DFT-r2SCAN gives KLuFeS3 (Cm) an electron effective mass perpendicular to the ab plane of 36 mₑ.
r2SCAN+U predicts that trigonal F₆KPu (P3̄1c) has a ΔE_f of -3.3 eV/atom.
DFT-r2SCAN gives orthorhombic AlRh₂ (Pnma) an electric field gradient V_zz at Al of 1.31 ×10²¹ V/m², an EFG asymmetry parameter η at the Al site of 0.25, a magnitude of the Al quadrupole coupling constant of 4.63 MHz and a highest zero-field quadrupole resonance frequency of the Al nuclei of 1.37 MHz.
DFT-r2SCAN predicts that orthorhombic NbPt₂Sn₂Y (Pmn2₁) has a number of electrons in occupied 4d states per Y atom of 2.2, an occupied Y 4d band center relative to the valence band maximum of -2.39 eV, a number of electrons in occupied 4d states per Nb atom of 4.1, an occupied Nb 4d band center relative to the valence band maximum of -2.47 eV, a number of electrons in occupied 5d states per Pt atom of 8.9 and an occupied Pt 5d band center relative to the valence band maximum of -3.94 eV.
r2SCAN+U+rVV10 predicts that monoclinic CrF₆In (C2/m) has an average Bader volume of In of 11.3 Å^3, an average Bader volume of Cr of 7.5 Å^3 and an average Bader volume of F of 13.6 Å^3.
DFT-HSE06 predicts that orthorhombic AlBa₅Ir₂O₁₁ (Pnma) has a computed band-gap energy of 1.4 eV.
r2SCAN+U gives FrK2VO4 (I-42m) a number of electrons in occupied 3p states per K atom of 6.0, an occupied K 3p band center relative to the valence band maximum of -11.88 eV, a number of electrons in occupied 3d states per V atom of 3.0, an occupied V 3d band center relative to the valence band maximum of -2.39 eV, a number of electrons in occupied 2p states per O atom of 5.0 and an occupied O 2p band center relative to the valence band maximum of -1.35 eV.
DFT-HSE06 gives Rb3ZnF7 (P4/mbm) a computed E_g (direct) of 0.34 eV.
r2SCAN+U+rVV10 predicts that Cs2KMnCl6 (I4/mmm) has a conduction-band effective mass parallel to the ab plane of 1.1 mₑ and a c-axis electron effective mass of 34 mₑ.
r2SCAN + spin-orbit coupling predicts that rhombohedral MgTe (R3̄m) has a spin splitting ΔE_VB of 0.00 meV, a spin-splitting coefficient α_VB of 0.00 eV Å, a spin splitting of the conduction band of 0.00 meV and a conduction band spin splitting parameter α_c of 0.00 eV Å.
r2SCAN+U gives triclinic FeLi₄O₁₂SbW₂ (P1) a magnetic moment of 0.0 μB per atom.
DFT-r2SCAN predicts that Fe3Co5 (Im-3m) has a ΔE_f of -0.2 eV/atom.